DFT results

Within r²SCAN, O on N's site in wurtzite AlN (P63mc) (charge -1) (remark: such values missed their lab check) is found to have a N 1s XPS binding energy shift from the pristine host (initial-state approximation, one atom 4.2 Å away from the defect center) of -0.89 eV.
The O_N–F_O complex in Si2N2O (Cmc21, #36) (charge state -2) was studied in r²SCAN (remark: such values missed their lab check), where its initial-state N 1s core-level binding-energy shift relative to the perfect crystal (single atom 3.3 Å from the defect center, lower value of the 2 inequivalent sites at that distance) equals -1.26 eV, its initial-state ΔEB(N 1s) w.r.t. perfect crystal (one atom at r = 3.3 Å from defect center, higher-valued of 2 site types at this r) equals -1.20 eV, its O 1s XPS binding energy shift from the pristine host (initial-state approximation, one atom 3.4 Å away from the defect center) equals -1.46 eV and its N 1s XPS binding energy shift from the pristine host (initial-state approximation, one atom 3.6 Å away from the defect center) equals -1.72 eV.
Within r²SCAN, the N_i defect in β-Si3N4 (P63/m, #176) (charge state -1, at the N site coordinated by 3 Si at 1.73–1.74 Å) (remark: such values missed their lab check) is found to have a N 1s XPS binding energy shift from the pristine host (initial-state approximation, one atom 2.8 Å away from the defect center) of -0.63 eV, a N 1s XPS binding energy shift from the pristine host (initial-state approximation, one atom 3.0 Å away from the defect center) of -0.35 eV, a N 1s XPS binding energy shift from the pristine host (initial-state approximation, one atom 3.2 Å away from the defect center) of -0.37 eV, a N 1s XPS binding energy shift from the pristine host (initial-state approximation, one atom 3.5 Å away from the defect center) of -0.92 eV and a N 1s XPS binding energy shift from the pristine host (initial-state approximation, one atom 4.0 Å away from the defect center) of -0.76 eV.